We ran r2SCAN on Li5Ni3Si4 [#164] and found that its volume is 12 Å³/atom. When LaCo2Cu3 [#191] is calculated with PBE, the largest atomic moment is 1.07 μB, the magnetisation is 0.24 T, the size of the spin polarisation at Fermi level is 68 % and the lead of parallel spins over the best other order is 11 meV per magnetic atom. We ran r2SCAN on Li2Lu2FeO5 [P21/m] and found that its density is 7.45 g/cm³, its energy above competing phases is 99 meV/atom and its cohesive energy is 5.82 eV/atom. We ran r2SCAN on Cu3Ga [Pm-3m] and found that its bulk modulus is 150 GPa.